Simulation summary

compound; case; method; remark; result
gaseous Fe(CO)3(NMe3); name: tricarbonyl(trimethylamine)iron; B2GP-PLYP-D3(BJ)//ωB97X-D3(BJ); "not checked against measurements; spin-contaminated"; "vertical ionization energy 6.59 eV; vertical electron affinity -0.31 eV; adiabatic electron affinity 0.40 eV; anion vertical detachment energy 0.75 eV"
gaseous Se(vinyl); name: vinylselenium; PBE0-D3(BJ)//ωB97X-D3(BJ); not checked against measurements; "vertical ionization energy 8.63 eV; vertical electron affinity 1.93 eV; adiabatic electron affinity 2.00 eV; anion vertical detachment energy 2.02 eV"
gaseous ZnEt(iBu); name: ethyl(isobutyl)zinc; ωB97M-V//ωB97X-D3(BJ); -; vertical ionization energy 8.60 eV
gaseous SbH2(NHMe); name: dihydrido(methylamido)antimony; ωB97M-V//ωB97X-D3(BJ); not checked against measurements; "vertical ionization energy 8.87 eV; adiabatic ionization energy 8.08 eV"
gaseous Rh(acac)2; name: bis(acetylacetonato)rhodium; ωB97M-V//ωB97X-D3(BJ); not checked against measurements; "vertical ionization energy 7.80 eV; vertical electron affinity 1.34 eV; adiabatic electron affinity 1.44 eV; anion vertical detachment energy 1.46 eV"
gaseous SnH(NH2)3; name: triamidohydridotin; r2SCAN-D4//ωB97X-D3(BJ); not checked against measurements; "vertical ionization energy 8.50 eV; adiabatic ionization energy 8.26 eV"
gaseous SiHBrI2; name: bromodiiodosilane; B2GP-PLYP-D3(BJ)//ωB97X-D3(BJ); -; vertical ionization energy 9.53 eV
gaseous TaF4(NCO); name: tetrafluoro(isocyanato)tantalum; B2GP-PLYP-D3(BJ)//ωB97X-D3(BJ); not checked against measurements; "vertical ionization energy 12.38 eV; adiabatic ionization energy 11.01 eV; vertical electron affinity 0.84 eV; adiabatic electron affinity 1.39 eV; anion vertical detachment energy 2.59 eV"
gaseous HfBr; name: hafnium monobromide; CCSD(T)//ωB97X-D3(BJ); "not checked against measurements; includes a large, rough spin-orbit shift"; "vertical ionization energy 7.11 eV; adiabatic ionization energy 7.01 eV"
gaseous Ta(NtBu)(NMe2)2; name: (tert-butylimido)bis(dimethylamido)tantalum; PBE0-D3(BJ)//ωB97X-D3(BJ); not checked against measurements; "vertical ionization energy 6.39 eV; adiabatic ionization energy 5.83 eV; vertical electron affinity 0.35 eV; adiabatic electron affinity 0.43 eV; anion vertical detachment energy 0.44 eV"
gaseous InMe(OAc); name: (acetato)(methyl)indium; r2SCAN-D4//ωB97X-D3(BJ); not checked against measurements; "vertical ionization energy 7.58 eV; adiabatic ionization energy 6.57 eV; vertical electron affinity 1.19 eV; adiabatic electron affinity 1.67 eV; anion vertical detachment energy 2.11 eV"
gaseous CaCl2; name: calcium dichloride; PBE0-D3(BJ)//ωB97X-D3(BJ); not checked against measurements; "vertical ionization energy 10.28 eV; adiabatic ionization energy 9.53 eV; vertical electron affinity 0.88 eV; adiabatic electron affinity 1.12 eV; anion vertical detachment energy 1.36 eV"
gaseous Si(O)Me2; name: dimethyloxosilicon; B2GP-PLYP-D3(BJ)//ωB97X-D3(BJ); not checked against measurements; "vertical ionization energy 9.93 eV; adiabatic ionization energy 9.50 eV; adiabatic electron affinity 0.30 eV; anion vertical detachment energy 1.20 eV"
gaseous [LiCl]2; name: lithium chloride dimer; PBE0-D3(BJ)//ωB97X-D3(BJ); not checked against measurements; "vertical ionization energy 10.25 eV; adiabatic ionization energy 9.25 eV"
gaseous InCl2(NH3); name: amminedichloroindium; B2GP-PLYP-D3(BJ)//ωB97X-D3(BJ); not checked against measurements; "vertical ionization energy 8.11 eV; adiabatic ionization energy 6.98 eV; vertical electron affinity 1.92 eV; adiabatic electron affinity 2.75 eV; anion vertical detachment energy 3.52 eV"
gaseous SiCl3(OPh); name: trichloro(phenoxy)silane; r2SCAN-D4//ωB97X-D3(BJ); not checked against measurements; "vertical ionization energy 8.96 eV; adiabatic ionization energy 8.39 eV; adiabatic electron affinity 0.72 eV; anion vertical detachment energy 2.75 eV"
gaseous AlCl2(OEt); name: dichloro(ethoxo)aluminium; PBE0-D3(BJ)//ωB97X-D3(BJ); not checked against measurements; "vertical ionization energy 10.59 eV; adiabatic ionization energy 9.80 eV; adiabatic electron affinity 1.02 eV; anion vertical detachment energy 2.41 eV"
gaseous ScF2; name: scandium difluoride; ωB97M-V//ωB97X-D3(BJ); not checked against measurements; "vertical ionization energy 7.12 eV; vertical electron affinity 1.10 eV; adiabatic electron affinity 1.13 eV; anion vertical detachment energy 1.17 eV"
gaseous Zr(NMe2)4; name: tetrakis(dimethylamido)zirconium (TDMAZ); r2SCAN-D4//ωB97X-D3(BJ); not checked against measurements; "vertical ionization energy 6.68 eV; adiabatic ionization energy 6.46 eV"
gaseous IrFCl2; name: dichlorofluoroiridium; r2SCAN-D4//ωB97X-D3(BJ); not checked against measurements; "vertical ionization energy 9.75 eV; vertical electron affinity 2.76 eV; adiabatic electron affinity 2.99 eV; anion vertical detachment energy 3.19 eV"
gaseous TaI5; name: tantalum pentaiodide; CCSD(T)//ωB97X-D3(BJ); "not checked against measurements; includes a large, rough spin-orbit shift"; vertical ionization energy 8.56 eV
gaseous FeI(CO)3; name: tricarbonyliodoiron; PBE0-D3(BJ)//ωB97X-D3(BJ); "not checked against measurements; a ground state's spin is unsure"; "vertical ionization energy 8.32 eV; adiabatic ionization energy 7.83 eV; adiabatic electron affinity 2.75 eV"
gaseous CdO; name: cadmium monoxide; CCSD(T)//ωB97X-D3(BJ); "not checked against measurements; spin-contaminated; the neutral has a lower form"; vertical ionization energy 8.52 eV
gaseous ReI3; name: rhenium triiodide; PBE0-D3(BJ)//ωB97X-D3(BJ); not checked against measurements; "vertical ionization energy 7.88 eV; adiabatic ionization energy 7.59 eV; adiabatic electron affinity 2.81 eV"